First-principles data

SnPtS₂Se₂ (Pm), under uniaxial strain of +2.4% in the [010] direction, other dimensions fixed
functional: MACE-MPA-0+D3(BJ) (machine-learned potential)
E_strained − E_unstrained: 5.325 meV/atom
longitudinal stress in uniaxial tension (+) or compression (−): 3.180 GPa

Au₇GeSi (P3m1)
functional: PW91
theoretical bandgap: 0.00 eV

In₂Al₃AsSb₄ (Imm2)
functional: PBE+D3
V/N: 30.7 Å³ per atom

LaMn₄Ga₈ (I4/mmm)
functional: PBE
DOS within ~0.4 eV of EF: 0.574 states/eV per atom
spin polarisation of the electronic states near the Fermi level: -18.71 %
highest spin magnetic moment among all atomic sites: 2.335 μ_B

Mg6WSO12 (R-3)
functional: PBEsol
remark: without LO-TO splitting
top zone-centre optical mode: 854 cm^-1

W₃MoS₈ (Imm2)
functional: PBE
remark: doubtful: it includes the strain energy of another functional's geometry
formation energy: -0.88 eV atom⁻¹

Pb₂ZrTiO₆ (R3m), [0001] axis strained uniaxially by -2%
functional: PET-MAD-S 1.6 (machine-learned potential)
V/N: 13.4 Å³ per atom

CaPbZr2O6 (P4/mmm)
functional: PBEsol
V/N: 14.0 Å³ per atom

cubic Si₃N₄, (001) biaxial strain, ε∥ = +1%, ε⊥ = 0
functional: GFN1-xTB (tight binding)
E_strained − E_unstrained: 3.285 meV/atom
average in-plane stress (tensile positive): 5.698 GPa

PdBr₂, 2D slab, constrained to the NiBr₂ lattice
functional: rSCAN
DOS within ~0.2 eV of EF: 1.685 states/eV per atom

SnSi₄Ge₅ (Imm2), sheared by +3% between the [001] and [100] axes
functional: MACE-MPA-0 (machine-learned potential)
E_strained − E_unstrained: 2.898 meV/atom
shear component of the stress tensor: 1.347 GPa

LiMg2 (P-6m2)
functional: PET-OMat-S (machine-learned potential)
B0: 27 GPa